W5Au [Cmmm] | EAM (force field) | lowest optical phonon frequency at Γ (imaginary shown as negative) 72.48 1/cm
NiPtAl2 [P4/mmm] | r²SCAN | heat of formation -0.82 eV atom⁻¹
AlAg2Y3 [P4/mmm] | SevenNet-l3i5 (machine-learned potential) | heat of formation -0.39 eV atom⁻¹
NiCoAu2Ca2P4 [C222] | PET-OMat-S (machine-learned potential) | bulk elastic modulus 100 GPa
VSbO5 [C2/c] | HISS (remark: doubtful: the cell is unstable against strain in DFT) | bulk elastic modulus 99 GPa
ordered Cs0.5Rb0.5I0.25Br0.75 [Cm] | PBEsol | mean electronic dielectric constant ε_∞ 2.719 | directionally averaged long-wavelength refractive index 1.649
Zn2Ir2LaB [P4/mmm] | HSE06 | density of states N(E) averaged over approximately E_F ± 0.2 eV 0.196 states/eV per atom
PbSnAu2Ag2O4 [C2], -1% (001) biaxial strain | PBEsol | strain energy 0.713 meV atom⁻¹ | mean biaxial stress (tension positive) -0.689 GPa